Simulation summary

## CuK5O2Se (space group #123)
HSEsol results
net moment: 0.00 μB/atom

## scandium titanium nitride Sc2Ti2N3 (space group #12)
DFT-r2SCAN results
net moment: 0.16 μB/atom

## yttrium scandium zirconium oxide YSc3Zr10O26 (space group #2)
r2SCAN+rVV10 results
net moment: 0.00 μB/atom

## barium gallium oxide Ba2Ga2O5 (space group #74)
r2SCAN+U results
net moment: 0.00 μB/atom

## strontium indium antimonide Sr11InSb9 (space group #45)
r2SCAN+rVV10 results
net moment: 0.00 μB/atom

## intermetallic LiTaIrGa (space group #216)
r2SCAN+rVV10 results
net moment: 0.00 μB/atom

## lanthanum titanium nitride LaTiN2 (space group #129)
DFT-r2SCAN results
net moment: 0.00 μB/atom

## NaBa4SiS4 (space group I-4)
DFT-r2SCAN results
net moment: 0.00 μB/atom